Tl-1212 Cu2YBa2TlO7, neutral thallium-site vacancy (VTl), Tl-rich
functional: r²SCAN
remark: Another defect let the crystal relax to a form that is 11 meV per atom lower, so the crystal is unstable at 0 K, and these numbers are for the undistorted form
formation energy: 2.28 eV

Sc3Ni2Si3 (Cmcm), neutral Sc vacancy, site 4c at 0 0.14 0.25, Sc-rich
functional: r²SCAN
formation energy: 3.42 eV

Sc2GeTe (P6_3/mmc), neutral germanium-site vacancy (VGe), Ge-rich
functional: r²SCAN
formation energy: 2.46 eV

Gd2SiO5 (P21/c), neutral Si vacancy, Si-rich
functional: r²SCAN
formation energy: 11.95 eV

Hf3TiO8 (P-1), neutral Hf vacancy, site 2i at 0.22 0.29 0.48, Hf-rich
functional: r²SCAN
formation energy: 15.03 eV

Zn2TeSe (Cm), neutral tellurium-site vacancy (VTe), site 2a at 0.68 0 0.54, Te-rich
functional: r2SCAN+rVV10
formation energy: 3.27 eV

corundum-type Nb2Mg4O9, neutral niobium-site vacancy (VNb), Nb-rich
functional: r²SCAN
formation energy: 15.32 eV

fcc Ag, neutral silver vacancy (VAg), Ag-rich
functional: r²SCAN
formation energy: 0.87 eV
experiment: Ag (Fm-3m): vacancy formation energy 1.1 eV (monovacancy)

Bi2Rh3S2 (C2/m), neutral bismuth-site vacancy (VBi), site 4i at 0.49 0 0.22, Bi-rich
functional: r²SCAN
formation energy: 1.37 eV

Ta3LaO9 (P2_1/m), neutral lanthanum-site vacancy (VLa), La-rich
functional: r²SCAN
formation energy: 14.42 eV

ZrNi2Sb (P6_3/mmc), neutral nickel-site vacancy (VNi), Ni-rich
functional: r²SCAN
formation energy: 0.58 eV

Pd3Te2 (Cmcm), neutral palladium-site vacancy (VPd), site 8f at 0 0.34 0.57, Pd-rich
functional: r²SCAN
formation energy: 0.37 eV

BaCaGa4O8 (Imm2), neutral O vacancy, site 4c at 0.19 0 0.56, O-rich
functional: r²SCAN
formation energy: 4.17 eV

Sc4BiSb3 (I4/mmm), neutral Bi vacancy, Bi-rich
functional: r2SCAN+rVV10
formation energy: 2.90 eV

Mn (P4132), neutral Mn vacancy, site 8c at 0.06 0.06 0.06, Mn-rich
functional: r²SCAN
formation energy: 1.78 eV

LaOS (Cmce), neutral La vacancy, La-rich
functional: r²SCAN
formation energy: 8.89 eV

Ba5Ta2O11 (C2/c), neutral oxygen-site vacancy (VO), site 8f at 0.11 0.46 0.5, O-rich
functional: r²SCAN
formation energy: 0.97 eV

full-Heusler GaFeCo2, neutral iron-site vacancy (VFe), Fe-rich
functional: r²SCAN
remark: ends as Co on Fe's site beside a vacancy of Co
formation energy: 1.75 eV

PaNa2Br6 (P4_2/mnm), neutral bromine-site vacancy (VBr), site 4f at 0.29 0.29 0, Br-rich
functional: r2SCAN+rVV10
formation energy: 3.35 eV

YPdGa (Pnma), neutral Y vacancy, Y-rich
functional: r²SCAN
formation energy: 3.28 eV

YNiAl4Ge2 (R-3m), neutral Al vacancy, site 6c at 0 0 0.42, Al-rich
functional: r²SCAN
formation energy: 2.58 eV

V5Se4 (C2/m), neutral Se vacancy, site 4i at 0.26 0 0.19, Se-rich
functional: r²SCAN
formation energy: 3.98 eV

C9H17NO6 (P2_1), neutral oxygen-site vacancy (VO), site 2a at 0.04 0.38 0.4, O-rich
functional: r2SCAN+rVV10
formation energy: 2.01 eV

Ti3HfP2 (I4mm), neutral phosphorus-site vacancy (VP), site 2a at 0 0 0.81, P-rich
functional: r²SCAN
formation energy: 5.04 eV

Ba2WO5 (Pnma), neutral O vacancy, site 4a at 0 0 0, O-rich
functional: r²SCAN
formation energy: 5.61 eV

BaSe2O5 (P21/c), neutral Ba vacancy, Ba-rich
functional: r²SCAN
formation energy: 11.28 eV

hexagonal RuScSi, neutral ruthenium-site vacancy (VRu), Ru-rich
functional: r²SCAN
formation energy: 2.65 eV

ReHo2C2 (Pnma), neutral rhenium-site vacancy (VRe), Re-rich
functional: r²SCAN
formation energy: 3.65 eV

TaLaON2 (Fmmm), neutral nitrogen-site vacancy (VN), site 8g at 0.19 0 0, N-rich
functional: r²SCAN
remark: Another defect let the crystal relax to a form that is 4 meV per atom lower, so the crystal is unstable at 0 K, and these numbers are for the undistorted form
formation energy: 2.23 eV

Zn2Ba3As4 (C2/m), neutral zinc-site vacancy (VZn), Zn-rich
functional: r2SCAN+rVV10
formation energy: 1.65 eV

Mg7La4Ge6 (C2/m), neutral germanium-site vacancy (VGe), site 4i at 0.35 0 0.47, Ge-rich
functional: r²SCAN
formation energy: 2.59 eV

Zn4CdTe4S (Imm2), neutral sulfur-site vacancy (VS), S-rich
functional: r2SCAN+rVV10
formation energy: 3.37 eV